formula & symmetry & case & functional & result & experiment \\
\hline
intermetallic Ti3Ir2In3 & P-62m & - & mBEEF & calculated electronic band gap 0.00 eV & - \\
tantalum copper arsenide (Ta2CuAs4) & P-4m2 & lattice fixed to that of Zr2CuAs4 & DFT (PBEsol) & calculated electronic band gap 0.00 eV & - \\
intermetallic IrRhIn2 & P4/mmm & - & DFT-LDA & electronic DOS in a window of about ±0.2 eV centered on the Fermi energy 0.452 states/eV per atom; ⟨v_F⟩ 4.773 10⁵ m/s & - \\
Cu2ZnSiSe2Te2 & Fmm2 & uniaxial strain ε = +1% along [001] & r2SCAN meta-GGA & lowest zone-centre optic mode frequency (negative when imaginary) 57.86 cm-1 & - \\
intermetallic YNi2Al & P63/mmc & - & LAK & V/N 17.2 Å3/atom & - \\
magnesium monoxide & P42/mnm & - & HSE06 hybrid DFT & calculated electronic band gap 5.02 eV & MgO (magnesia, Fm-3m): band gap 7.8 eV \\
niobium ruthenium silicide (NbRuSi) & P4/nmm & - & DFT (PBEsol) & K_0 218 GPa & - \\
intermetallic TiPt4Al & Cmmm & - & MACE-MPA-0 (machine-learned potential) & G_VRH 54.29 GPa; VRH Young's modulus 149.6 GPa; polycrystalline Poisson's ratio ν (Hill average) 0.378; polycrystalline longitudinal sound velocity 4.228 km s⁻¹; transverse acoustic velocity v_T in polycrystalline form 1.872 km s⁻¹; θ_D from elastic constants 253.5 K & - \\